formula & case & method & remark & transition level above the valence band top at -2% biaxial strain in the (001) plane in the most favourable orientation (+1/0) [eV] & transition level above the valence band top at +2% biaxial strain in the (001) plane in the most favourable orientation (+1/0) [eV] \\
\hline
ZB GaAs & Ga$_{\mathrm{As}}$-Si$_{\mathrm{As}}$ associate, most stable geometry for each charge state & HSE06 & the spin is unsure; a charge isn't stable at this strain & -0.110 & -0.053 \\